First-principles data

Within DFT-LDA, InGa4AlAs3N3 (P1) (remark: doubtful: it includes the strain energy of another functional's geometry) is found to have an energy relative to the composition-weighted average of InGa₄AlN₆ and InGa₄AlAs₆ in their P3 forms of 175.8 meV atom⁻¹.